DFT results

crystal & symmetry & case & theory & remark & result \\
\hline
Sr3P4 & Fdd2 & H_i defect, in the growth that favours it most & r²SCAN+rVV10 with HSE06 band edges & further charges may be stable & formation energy at the VBM for charge state +1 0.37 eV; formation energy at the VBM for charge state -1 2.15 eV \\
ordered CuInSe1.5S0.5 & C2 & Cu_In defect, in the growth that favours it most & r²SCAN with HSE06 band edges & further charges may be stable & formation energy at the VBM for charge state -1 1.43 eV; formation energy at the VBM for charge state -2 1.93 eV \\
Ba2GeS4 & Pnma & Fe_Ge defect, in the growth that favours it most & r²SCAN+rVV10 with HSE06 band edges & The perfect crystal gains by a distortion that a defect or a carrier set off in another calculation, so it is probably unstable at 0 K, and these numbers are for the undistorted form & formation energy at the VBM for charge state +2 -0.41 eV; formation energy at the VBM for charge state +1 -0.17 eV; formation energy at the VBM for charge state 0 0.53 eV; formation energy at the VBM for charge state -1 1.73 eV; formation energy at the VBM for charge state -2 4.54 eV; formation energy at the VBM for charge state -3 8.28 eV \\
AgInSeS & I212121 & S vacancy, in the growth that favours it most & r²SCAN+rVV10 with HSE06 band edges & further charges may be stable & formation energy at the VBM for charge state +2 1.05 eV; formation energy at the VBM for charge state 0 1.60 eV; formation energy at the VBM for charge state -1 2.92 eV \\